aqueous cleavage of the Si-Si bond of SiH(OSiH3)(SiH3)-SiH3 (a cluster model of silicon's native oxide) by OH⁻ with N(CH3)4⁺, 3 additional explicit water molecules, 1 M preassociated etchant, associative pathway
functional: r²SCAN-D4/SMD//B3LYP-D4
remark: this method missed its lab check; in ωB97M-V/SMD it lies below a neighboring minimum, so is no barrier from that side
Gibbs free energy of the first transition state (Si-O bond formation and H transfer) relative to the separated reactants at 25 °C: 23.7 kJ mol⁻¹
ΔG(separated reactants → H-transfer TS3) at 25 °C: -10.5 kJ mol⁻¹